Simulation summary

SmSF (P4/nmm, tetragonal), under 16 GPa by GGA-PBEsol => ΔV/V -11.97 %
ZrSn3S5Te3 (P3m1, trigonal), under 0.5 GPa by r2SCAN+D3(BJ) => ΔV/V -1.736 %
Cd3Zn2Se3Te2 (R3m), at 4 GPa by r2SCAN meta-GGA => ΔV/V -5.221 %
K2HfHF5 (Amm2, orthorhombic), under 16 GPa by HSE06 hybrid DFT => ΔV/V -16.83 %